Calculated properties

Calculations on a Zn atom (bonded to 4 O; 3.47 Å from the defect) at an O vacancy (charge +2; the missing O was bonded to 1 In, 2 Ga and 1 Zn; nearest metals In at 2.3 Å, Zn at 2.3 Å, Ga at 2.4 Å, Ga at 2.7 Å and Ga at 2.9 Å) in amorphous InGaZnO4 with r²SCAN (remark: not checked against measurements; a learned potential made the glass; includes a lasting rearrangement of the glass; without the cell's charged background, about 0.2 eV higher per unit of positive charge; with the core hole its sign may differ) yield an initial-state Zn 1s binding-energy shift (relative to its element's mean in the defect-free film) of 0.08 eV and an initial-state Zn 1s binding-energy shift (relative to the same atom without the defect) of -0.02 eV.